reaction 2 Ni(dmap)2(g) + 4 SiHCl3(g) → Ni2Si(s) + 4 CH3N(CH3)CH2C(CH3)O(g) + 3 SiCl4(g) + 4 H2(g), dmap: 1-dimethylamino-2-propoxide
functional: optB88-vdW//rev-vdW-DF2
remark: this method missed its lab check, putting depositions too far uphill
reaction energy from total electronic energies: 0.88 eV
reaction Gibbs energy at 200 °C with all gaseous species at partial pressures of 1 bar: -3.90 eV
reaction Gibbs energy at 300 °C with all gaseous species at partial pressures of 1 bar: -4.74 eV
reaction Gibbs energy at 400 °C with all gaseous species at partial pressures of 1 bar: -5.59 eV

β-gallium sesquioxide, Ca(Ga), on the Ga site with 6 O neighbours at a mean 2.00 Å, net spin 1 μB at charge 0 and 0 μB at charge -1
functional: DD-r2SCAN
remark: such values missed their lab check
relaxation energy in charge state 0, from the equilibrium geometry of charge state -1: 1.21 eV
S (q = 0, from the q = -1 geometry): 34
effective phonon frequency ħΩ for charge state 0 in the 0/-1 configuration coordinate diagram: 30 meV
relaxation energy in charge state -1, from the equilibrium geometry of charge state 0: 1.45 eV
S (q = -1, from the q = 0 geometry): 36
effective phonon frequency ħΩ for charge state -1 in the 0/-1 configuration coordinate diagram: 36 meV

aluminium nitride, Zr(Al)-N(i) associate, charge -1, spin 1/2, about C1 symmetry, nucleus: N with 3 Al at 1.76 to 2.00 Å and 1 Zr at 2.05 Å, part of the defect, 2.06 Å from the atom with the most spin
functional: r2SCAN on HSE06 geometries
remark: this charge is never the stable one; in a test radical the isotropic part was over 25% off the all-electron value
isotropic hyperfine parameter A_iso of ¹⁴N: 45.8 MHz
dipolar hyperfine coupling T of ¹⁴N (A∥ = A_iso + 2T): 22.2 MHz

amorphous HfO2 slab bearing 6.7 OH per square nanometer of surface, band of the O-H stretch of weakly hydrogen-bonded OH bonded to two Hf (the lower in wavenumber of 2 such; one mode per cell) at the reacting site after the step O-H* + HfCl4 → O-HfCl3* + HCl, 1.2 nm² cell
functional: r2SCAN+rVV10
remark: one small patch, and a learned potential made the glass; the product may have lower forms
avg. bond length (stretching bonds): 0.968 Å
Cartesian IFC between the bonded atoms in the bond direction: 46.5 eV/Å²
hydrogen-bonded H···Cl separation: 2.56 Å

a Si dangling bond (backed by three Si) near the interface of Al2O3 on Si(001), 0.5 Å into the Si from interface 2, the lower (001) face of Si against Al2O3, total charge 0, reaction: among the atoms of Si• + HCl, a step that breaks O-H
functional: LC-ωPBE
remark: one path at one site in one model; an end point may not be fully relaxed; the path dips below its end; not checked against measurements
ΔE_FS vs. DB⁰ + HCl(g): 0.41 eV

bare cubic TaN(100), distorted, Cl atom (bonded to Si, and to Ta of the surface; Cl-Si 2.50 Å, Cl-surface Ta 2.52 Å; one of 3 alike) of intact adsorbed Si2Cl6, coverage 0.65 per nm²
functional: RPBE ΔSCF on r2SCAN+rVV10 geometries
remark: not checked against measurements; the thin slab distorts; the surface is metastable, as it has a lower form; partly dissociated, with a bond stretched by over 18%; the slab is probably too thin, so it may be 0.4 eV off
Cl 2p3/2 binding energy shift relative to Cl bonded to Si in gas-phase Si2Cl6 (work function of the adsorbate-free surface added): -4.10 eV

aluminium arsenide, Te(As)-Vac(As) associate, charge 0, atom: Al with 2 As at 2.48 to 2.49 Å, 1 Al at 2.72 Å and 1 Te at 3.10 Å, 2.0 Å from the defect
functional: HSE06 ΔSCF on r2SCAN geometries
remark: such values missed their lab check, which had only other elements; one k-point can split like atoms by about 0.3 eV
Al 2p core-level shift (CLS) referenced to the ideal bulk crystal: 0.15 eV

bulk ScF3 [Pm-3m], etch reaction ScF3(s) + 2 Hdmae(g) → ScF(dmae)2(g) + 2 HF(g) (dmae = 2-dimethylaminoethoxide)
functional: ωB97M-V//r2SCAN+rVV10
remark: only r2SCAN+rVV10 has a lab check's verdict
overall energy of reaction per atom etched: 3.14 eV